{"compound": "MgCrO4", "space_group": "I41/amd", "method": "PET-MAD-S 1.6 (machine-learned potential)", "softest optical mode frequency at q = 0 (negative if unstable) [cm-1]": 76.36}
{"compound": "VRu2", "space_group": "Immm", "system": "-1.6% biaxial strain in the (100) plane", "method": "DFT-r2SCAN", "remark": "without LO-TO splitting", "ω_max(Γ) [cm-1]": 240}